DFT results

Formula, System, Functional, Remark, ΔH‡(298 K) relative to separated reactants on the doublet surface [kJ mol⁻¹]
gas-phase protolysis Cu(acac)2 + (CH3)2NNH2 → Cu(CH3N(CH3)NH)(acac) + Hacac, "Hacac: acetylacetone (enol), acac: acetylacetonate", r²SCAN-D4//ωB97X-D3(BJ), the same calculation in ωB97M-V missed its lab check on activation energies; the saddle lies below the separated products, 27.7